Within HSE06, Ir2CuZn intermetallic [No. 12] is found to have a lowest zone-center optical phonon frequency (negative if imaginary) of 94.72 1/cm.

cesium rubidium vanadium phosphide (CsRbV2P4) [No. 216] was studied in PET-MAD-S 1.6 (machine-learned potential), where its lowest zone-center optical phonon frequency (negative if imaginary) equals 25.63 1/cm.

Zr2Ta2C3Si [No. 44] was studied in PBEsol, where its lowest zone-center optical phonon frequency (negative if imaginary) equals 83.70 1/cm.

Within HSE06, calcium iridium oxide (Ca2IrO3) [No. 71] is found to have a lowest zone-center optical phonon frequency (negative if imaginary) of 143.1 1/cm.

zinc indium zirconium nitride (ZnIn2ZrN4) [No. 82] was studied in r²SCAN, where its lowest zone-center optical phonon frequency (negative if imaginary) equals 131.9 1/cm.

zirconium selenide (ZrSe2) [No. 122] was studied in r²SCAN, where its lowest zone-center optical phonon frequency (negative if imaginary) equals 48.71 1/cm, its direction-averaged optical dielectric constant equals 5.733, its long-wavelength index of refraction (isotropic average) equals 2.394 and its extraordinary minus ordinary refractive index equals 0.136.

Within EAM (force field), Ta4Mo [R-3m] (+2.25% uniaxial strain along [11-20]) is found to have a lowest zone-center optical phonon frequency (negative if imaginary) of 111.4 1/cm.

Within PET-OMat-S (machine-learned potential), CaPtTe [I41md] is found to have a lowest zone-center optical phonon frequency (negative if imaginary) of 31.77 1/cm.

Zr2CSn MAX phase was studied in SevenNet-0 (machine-learned potential), where its lowest zone-center optical phonon frequency (negative if imaginary) equals 49.11 1/cm.

Within vdW-DF-cx, PtGeSi [No. 44] is found to have a lowest zone-center optical phonon frequency (negative if imaginary) of -43.40 1/cm.

Within LDA, Te2Se [P63mc] (at 1.5 GPa) is found to have a lowest zone-center optical phonon frequency (negative if imaginary) of 38.50 1/cm.

Al5P4Sb [R3m] was studied in r²SCAN, where its lowest zone-center optical phonon frequency (negative if imaginary) equals 53.39 1/cm, its orientation-averaged phonon thermal conductivity at 300 K equals 36.41 W/(m K), its phonon thermal conductivity perpendicular to the c-axis at 300 K equals 48.37 W/(m K) and its mean phonon thermal conductivity κph at 300 K, excluding phonon-isotope scattering equals 36.71 W/(m K).

black P [Cmce] (-0.75% uniaxial strain along [100]) was studied in HSE06+D3(BJ), where its lowest zone-center optical phonon frequency (negative if imaginary) equals 77.83 1/cm.

TaPt3 [Pm-3m] was studied in SevenNet-l3i5 (machine-learned potential), where its lowest zone-center optical phonon frequency (negative if imaginary) equals 63.84 1/cm.

Ta5V intermetallic [No. 65] ((010) plane strained biaxially by +2.25%, remaining dimensions unchanged) was studied in HSE06, where its lowest zone-center optical phonon frequency (negative if imaginary) equals 65.70 1/cm.

Within r²SCAN, strontium calcium magnesium sulfide (SrCaMgS3) [No. 15] is found to have a lowest zone-center optical phonon frequency (negative if imaginary) of -81.61 1/cm, a direction-averaged optical dielectric constant of 4.664 and a long-wavelength index of refraction (isotropic average) of 2.160.

MgZr3 [I4/mmm] was studied in PET-MAD-S 1.6 (machine-learned potential), where its lowest zone-center optical phonon frequency (negative if imaginary) equals 83.42 1/cm.

Within r²SCAN, ZnCu2SiS4 [No. 31] is found to have a lowest zone-center optical phonon frequency (negative if imaginary) of 65.60 1/cm.

Tl2ZrCl4IBr [Cm] was studied in r²SCAN, where its lowest zone-center optical phonon frequency (negative if imaginary) equals 23.39 1/cm, its direction-averaged optical dielectric constant equals 3.965 and its long-wavelength index of refraction (isotropic average) equals 1.991.

Within MACE-MPA-0 (machine-learned potential), cobalt nickel germanide (Co2NiGe2) [No. 160] is found to have a lowest zone-center optical phonon frequency (negative if imaginary) of 116.4 1/cm.

HfPb2GeO8 [No. 47] was studied in PET-MAD-S 1.6 (machine-learned potential), where its lowest zone-center optical phonon frequency (negative if imaginary) equals 53.29 1/cm, its orientation-averaged phonon thermal conductivity at 300 K equals 8.655 W/(m K) and its mean phonon thermal conductivity κph at 300 K, excluding phonon-isotope scattering equals 8.688 W/(m K).

Within PBEsol, Ba5SrO2Se4 [C2/m] is found to have a lowest zone-center optical phonon frequency (negative if imaginary) of 42.37 1/cm, a direction-averaged optical dielectric constant of 5.299 and a long-wavelength index of refraction (isotropic average) of 2.302.

Within r²SCAN, Ti4Zn [I4/mmm] is found to have a lowest zone-center optical phonon frequency (negative if imaginary) of 123.5 1/cm.

AgGaSSe [No. 24] was studied in PBEsol, where its lowest zone-center optical phonon frequency (negative if imaginary) equals 11.58 1/cm.